We ran GGA-PBE on yttrium indium nitride (Y2InN3) (space group Immm, #71) and found that its shear modulus (Hill average) is 90.79 GPa, its Young's modulus (Hill average) is 227.8 GPa, its Poisson's ratio (Hill average) is 0.255, its longitudinal speed of sound in a polycrystal is 6.510 km/s and its transverse speed of sound in a polycrystal is 3.735 km/s.

When cesium silver antimony bromide (space group P4/mmm, #123) (P4/mmm order with 67% unlike pairs) is calculated with GGA-PBEsol, the energy relative to the Fm-3m order is 22.99 meV/atom.

We ran DFT-LDA on GeBi2Sb2Te7 (space group P3m1, #156) (remark: doubtful: the gap is so narrow that the bands may be inverted) and found that its mean electron mass is 0.10 m_e.

When SnGe2STe2 (space group Cm) (+1% uniaxial strain along [010]) is calculated with GGA-PBE, the volume is 27.8 Å³/atom.

When RbLaSn2O6 (space group P4/mmm) is calculated with PBEsol+D3, the calculated band gap is 1.34 eV.

We ran r2SCAN meta-GGA on cobalt nickel silicide (CoNi2Si6) (space group I4/mmm, #139) (+1% biaxial strain in the (110) plane, other dimensions held) and found that its density of states within about 0.2 eV of the Fermi level is 0.147 states/eV per atom.

When WFe2B3 (space group Cmcm) is calculated with SevenNet-l3i5 (machine-learned potential) (remark: without LO-TO splitting), the top optical phonon is 760 cm-1.

When hafnium titanium vanadium oxide (HfTi2VO8) (space group Cmmm, #65) (+0.8% biaxial strain in the (010) plane) is calculated with DFT-LDA, the volume is 10.6 Å³/atom.